Simulation summary

Ba4I5Cl3 (Pm) by HSE06@PBE -> calculated E_gap 4.4 eV
Nb, (001)-cut slab, t ≈ 10 Å, outermost Nb atoms replaced with Ta by PW91 -> work function φ 3.2 eV
ordered Hf₀.₅Zr₀.₅N (P4/mmm) by SevenNet-0 (machine-learned potential) -> alloy formation enthalpy from the Fm-3m parent compounds HfN and ZrN -1.357 meV atom⁻¹
rutile WO2 (P42/mnm), (100) surface, 5.0 Å film by WC -> calculated E_gap 0.0 eV
ordered PbS₀.₅Se₀.₅ (11-20) (P3m1), film 10.4 angstroms in thickness by TPSS -> IP 4.4 eV
ordered Sn₀.₅Si₀.₂₅Ge₀.₂₅Se₁.₅S₀.₅, atomically thin sheet by PBE -> E_form -0.3 eV per atom
ordered Sn₀.₆₂₅Si₀.₃₇₅ (P-43m) by RPBE -> V/N 31 A^3/atom
Ta₃VNb₂N₆ (P31m) by PET-OMat-S (machine-learned potential) -> B_0 297 GPa
AuPt (110) (P4/mmm), film 5.9 angstroms in thickness by PBEsol -> work function φ 5.7 eV
rock-salt CaSe (Fm-3m), Bi substituting for Ca, 1 in 16 by SevenNet-l3i5 (machine-learned potential) -> substitutional energy 3.7 eV
Ga₂PN (P-4m2) by PBE+D3(BJ) (remark: doubtful: it includes the strain energy of another functional's geometry) -> alloy formation enthalpy from the F-43m parent compounds GaP and GaN 221.6 meV atom⁻¹
InGaS₃ (P1), Sn_In center (4-fold site), site fraction 1/6 by vdW-DF-C09 (remark: doubtful: it includes the strain energy of another functional's geometry) -> substitutional energy 1.5 eV